Within B3LYP-D4/C-PCM, the hydrolysis of the Si–O bond of Si(CH₃)(OH)₂-OSiH₃ (a low-k organosilicate cluster model) in aqueous solution (cluster-continuum, 1 added explicit waters, pure H2O, direct pathway without adduct intermediate) (remark: this method missed its lab check) is found to have a Gibbs energy rise at 25 °C (between the two points that set ωB97M-V's barrier) of 136.4 kJ/mol. The reaction O-H* + SiH3(NiPr2) → O-SiH3* + HNiPr2 (first ligand exchange) on hydroxylated monoclinic ZrO₂ (-111) with terminal OH, bridging OH and H₂O densities of 2.3, 2.3 and 2.3 nm⁻² respectively (surface supercell of 1.33 nm²) was studied in rev-vdW-DF2//r2SCAN+rVV10 (remark: r2SCAN+rVV10 missed its lab check on barriers; other bonds change too), where its activation barrier (from the adsorbed state) equals 0.07 eV, its transition-state energy (relative to the separated reactants) equals -0.72 eV and its reverse barrier (from the adsorbed products) equals 0.40 eV. Within RPBE on r2SCAN geometries, Sn migration by the interstitial mechanism in ZrB2 [P6/mmm] (remark: not checked against measurements) is found to have an energy of the true interstitial above the lowest form, where it takes a host atom's site of 4.30 eV. Within HSE06, Y on Hf's site next to a vacancy of O in HfSiO4 [I41/amd] (in its lowest form at each charge) (remark: not checked against measurements) is found to have a transition level above the valence band top at a hydrostatic volume change of -1.5% (+1/-1) of 3.632 eV, a transition level above the valence band top at a hydrostatic volume change of +1.5% (+1/-1) of 3.706 eV, a transition level above the valence band top at -2% biaxial strain in the (001) plane (+1/-1) of 3.636 eV, a transition level above the valence band top at +2% biaxial strain in the (001) plane (+1/-1) of 3.692 eV, a transition level above the valence band top at -1% strain under uniaxial stress along [100] in the most favourable orientation (+1/-1) of 3.678 eV and a transition level above the valence band top at +1% strain under uniaxial stress along [100] in the most favourable orientation (+1/-1) of 3.699 eV. The reaction Si-O + HCl → Si-Cl + H-O of one molecule with one Si-O bond in non-crystalline SiOₓ of composition x = 1.75 (Si₄₀O₇₀ cell) (a single typical 1.62 Å bond between the attacked Si (bound to 4 O) and the leaving O (bound to 2 Si, bond angle 127°)) was studied in r2SCAN+rVV10 (remark: the glass is a bond-switching model), where its zero-point correction to the energy of the molecule beside the bond before it reacts (relative to the free gas and the empty glass) equals 0.04 eV and its zero-point correction to the reaction energy (from the free gas and the empty glass) equals 0.12 eV. the gas-phase formation of SiH₂ISiHCl₂ and HI from SiH₂I₂ and SiH₂Cl₂ by silylation was studied in PW6B95-D3(BJ)//ωB97X-D3(BJ) (remark: not checked against measurements), where its activation enthalpy at 298 K (from separated reactants, singlet path) equals 196.9 kJ/mol. an individual Ni atom on the (10-10) surface of Ru was studied in r2SCAN+rVV10 (remark: this method missed its lab check on barriers; the slab's magnetism may be an artefact), where its hopping diffusion barrier in the easiest direction equals 0.399 eV. Within r2SCAN-D4//ωB97X-D3(BJ), the gas-phase dissociation Zr(vinyl)(NMe2)3 → Zr(vinyl)(NMe2)2 + NMe2 (remark: not checked against measurements) is found to have a bond dissociation energy at 0 K of 3.50 eV. the MoSi₂(10-11) surface reaction CH₃CH₂CHC* → CH₃CHCHC* + H* (hexagonal crystal structure, Si-terminated slab) was studied in RPBE//rev-vdW-DF2, where its activation barrier from the adsorbed reactant equals 1.56 eV. Within PBEsol, Ge on Zn's site in zinc-blende ZnSe [F-43m] (charge +2) is found to have an on-site force constant of Ge (in any direction) of 11.5 eV/Å². Within rev-vdW-DF2, Si₃H₈* → SiH₃SiHSiH₃* + H* on Si-terminated C54-TiSi₂(111) with 5.9 I/nm² preadsorbed (A = 1.36 nm²) (remark: this method missed its lab check on clean surfaces' barriers; it may split as it lands; the layer has a lower arrangement that the search missed) is found to have an activation barrier from the adsorbed reactant of 1.16 eV. A Sn atom (bonded to 4 N) of intact adsorbed Sn(NMe2)4 on bare Ge(100) p(2×2) surface with tilted dimers (surface coverage 0.78 nm⁻²) was studied in HSE06 ΔSCF on r2SCAN+rVV10 geometries (remark: not checked against measurements; at best metastable, as a reacted form is lower; less sure, as electrons probably drifted into a level that the hole pulls down), where its core-level Sn 3d5/2 binding-energy shift (relative to Sn bonded to 4 N in gaseous Sn(NMe2)4) equals -0.39 eV.